First-principles data

Crystal & Case & Method & Remark & Result \\
\hline
rock-salt MgO & Cr atom occupying a Mg lattice site (Cr_Mg), charge +2, spin 1, about C2h symmetry, nucleus: Mg with 6 O at 2.06 to 2.14 Å, 3.01 Å from the atom with the most spin, mean of 8 alike & PBEsol on HSE06 geometries & the isotropic part lacks core polarization & A_iso(²⁵Mg) -1.18 MHz; axial component b of the ²⁵Mg hyperfine tensor (A∥ = A_iso + 2b) -0.22 MHz \\
clean Ge(100)-p(2×2) with buckled dimers & band of the antisymmetric Si-C stretch of CH3 bonded to Si (mixed with the rock of CH3 bonded to Si; one mode per cell) at the reacting site after the step SiMe3(NMe2) → SiMe3* + NMe2*, 1.3 nm² per periodic cell & r2SCAN+rVV10 & the product may have lower forms & harmonic frequency 704 cm⁻¹; harmonic frequency of the deuterated isotopologue (D replacing H) 551 cm⁻¹ \\